Simulation summary

| compound | symmetry | functional | result |
|---|---|---|---|
| In2ClF | P2_1/m | r2SCAN+rVV10 | energy separation ΔE to the next valence band 1.82 eV |
| Na2CaThSe4 | P2/m | r2SCAN+rVV10 | calcium electric field gradient (Vzz) 0.71 ×10²¹ V/m²; EFG asymmetry parameter η at the Ca site 0.23; magnitude of CQ(Ca) 0.705 MHz; highest Ca NQR frequency 0.150 MHz; thorium electric field gradient (Vzz) -14.0 ×10²¹ V/m²; EFG asymmetry parameter η at the Th site 0.83 |
| VWCr | I4mm | r²SCAN | N(EF) including spin-orbit coupling 0.41 per eV per atom; binding energy per atom relative to free atoms (SOC included) 5.22 eV/atom |
| Sc2CI2 | P-3m1 | r2SCAN+rVV10 | nearest-neighbour bond length d(Sc–C) 2.41 Å; nearest-neighbour bond length d(Sc–I) 2.93 Å |